| crystal | space group | system | method | remark | phonon MFP Λ at κ$_{cum}$/κ$_{L}$ = 50% [nm] |
|---|---|---|---|---|---|
| ZnInGaO4 | R3m | Fe on Zn's site, ordered model, charge +1, 5 unpaired electrons, no free-carrier scattering, 1e20 defects/cm³, 300 K, relaxation-time approximation | HSE06 (partly with r²SCAN force constants) + T-matrix and Boltzmann transport | the same calculation in r2SCAN missed its lab check on dopants that give free carriers; the defect's scattering is probably a little low; leaves out scattering by the defect's spin or reorientation; the real, disordered material conducts heat much less well | 160 |